Calculated properties

Formula & Symmetry & System & Method & Remark & Result & experimental value \\
\hline
LaMnCoSn$_{2}$ & P4/nmm & - & DFT (r2SCAN) & - & enthalpy of formation -0.41 eV per atom & - \\
(100)-oriented Li$_{6}$Ta$_{3}$Cl$_{13}$ surface & Fm-3m & - & DFT (r2SCAN) & - & ionization potential 5.33 eV & - \\
Sc$_{16}$MgIrGa$_{6}$Al$_{8}$ & Fm-3m & - & DFT-PBEsol & - & volume 18.5 Å³ per atom & - \\
ordered AgGa$_{0.5}$Al$_{0.5}$O$_{2}$ & P2/c & - & DFT (r2SCAN) & - & calculated minimum direct energy gap 1.30 eV & - \\
BaMn$_{4}$As$_{2}$Te$_{2}$ & I4/mmm & - & hybrid DFT (HSE06) & - & calculated band gap E$_{g}$ 1.31 eV & - \\
Sr$_{2}$Bi$_{2}$O$_{7}$ & Imma & - & G0W0@r2SCAN (with r2SCAN's spin-orbit coupling added) & - & calculated minimum direct band gap (G0W0+SOC) 2.10 eV; calculated G₀W₀+SOC gap difference E$_{g}$(direct) − E$_{g}$(fundamental) 0.16 eV & - \\
MgTe & P4/nmm & - & hybrid DFT (HSE06) & - & calculated band gap E$_{g}$ 2.58 eV & MgTe (phase not stated): band gap = 3.5 eV (approximate value) \\
LiMgCoMo3N6 & P-6c2 & - & DFT (r2SCAN) & - & enthalpy of formation -0.72 eV per atom & - \\
NiPd$_{2}$O$_{5}$ & C2/m & - & r2SCAN+U & - & mass density 6.23 g/cm3; E$_{hull}$ (compound itself excluded from the hull) 62 meV/atom & - \\
Ra2BaIrO6 & P-1 & - & DFT (r2SCAN) & - & enthalpy of formation -2.20 eV per atom & - \\
AlCrO$_{3}$ & R-3 & - & the RPA on the spins' coupling (on r2SCAN+U's orbitals) & - & E$_{AFM}$ − E$_{FM}$ (RPA) -73 meV per magnetic atom & - \\
Co(CO$_{3}$)F & C2/c & - & r2SCAN+U+rVV10 & - & calculated band gap E$_{g}$ 0.96 eV & - \\
GaGe3Sb & Imma & start: HSE06 & G0W0@HSE06 with spin-orbit coupling & - & energy margin of the class assignment at the G0W0 level 0.15 eV; E$_{inv}$ (G0W0, negative for inverted bands) -0.15 eV; lasting inversion energy from one-shot GW -0.15 eV & - \\
ReMnGe$_{2}$ & P2$_{1}$ & - & DFT (r2SCAN) & - & largest atom-resolved magnetic moment 3.33 Bohr magnetons; J$_{s}$ 0.00 T; modulus of the electron spin polarization P(E$_{F}$) 0.00 %; ferromagnetic stabilization energy relative to the lowest competing magnetic order -28 meV per magnetic atom & - \\
(20-21)-oriented ordered Ta$_{0.25}$Nb$_{0.75}$BeB surface & P-6m2 & - & DFT (r2SCAN) & - & surface energy γ 3.37 J m⁻² & - \\
TiMo$_{2}$Fe & F-43m & - & DFT (r2SCAN) & - & volume 14.5 Å³ per atom & - \\
In$_{2}$CrO$_{3}$ & C2/m & - & r2SCAN+U & - & enthalpy of formation -1.58 eV per atom & - \\
CrNbRuSe$_{6}$ & Pc & - & r2SCAN+rVV10 & - & volume 20.6 Å³ per atom & - \\
LiReO$_{4}$ & F-43m & - & hybrid DFT (HSE06) & - & calculated band gap E$_{g}$ 5.96 eV & - \\
Mn3AgAsTe2 & Imm2 & - & r2SCAN+rVV10 & the magnetic order is undecided & total magnetic moment per atom 0.00 Bohr magnetons per atom & - \\
Y2CuHfO6 & P21/m & - & DFT (r2SCAN) & - & calculated minimum direct energy gap 0.97 eV & - \\
W$_{3}$O$_{5}$ & Pnma & - & DFT (r2SCAN) & - & largest atom-resolved magnetic moment 0.32 Bohr magnetons; J$_{s}$ 0.00 T; ferromagnetic stabilization energy relative to the lowest competing magnetic order -8 meV per magnetic atom & - \\
CoNi2Ge2 & P212121 & - & DFT (r2SCAN) & - & enthalpy of formation -0.18 eV per atom & - \\
monoclinic NbTe2 & C2/m & (20-1) surface & r2SCAN+rVV10 & - & surface energy γ 0.24 J m⁻² & - \\